Simulation summary

ordered Cd$_{0.25}$Zn$_{0.75}$Se in I$\bar{4}$2m
functional: r²SCAN+rVV10
ΔE$_{f}$: -0.8 eV/atom